1. GaSb (F-43m) with C on 6.25% of the Sb sites (1.1×10²¹ cm⁻³), periodic array of neutral dopants, at the undoped r2SCAN+rVV10 lattice: r2SCAN (remark: not checked against measurements) Δ(EV − EF) due to SOC for the undoped host with rigid bands at the same hole concentration p 0.197 eV
2. substitutionally Zr-doped MgZnO₂ (Pmc21, 6.25% of Mg sites, 1.3×10²¹ cm⁻³), periodically doped ordered alloy, neutral impurities, r2SCAN cell parameters from before doping: r2SCAN (remark: not checked against measurements) SOC-induced change in EF − E_CBM (undoped host, rigid-band approximation, same electron concentration) -0.001 eV